tetragonal InAgSe2(1 1 0), 4.3 Å film | DFT-PBEsol | electron affinity χ: 4.02 eV
RhTaZr2 (#123) | DFT (LDA) | calculated VBM–CBM gap: 0.00 eV
Ga6RhY2 (#147), neutral missing yttrium atom (v_Y), 27-atom cell, from the pure elements | MACE-MPA-0 (machine-learned potential) | E_f: 2.83 eV
Fe2Tb2CSi2(0 1 0) (#12), 7.8 Å film | DFT-PBEsol | calculated VBM–CBM gap: 0.00 eV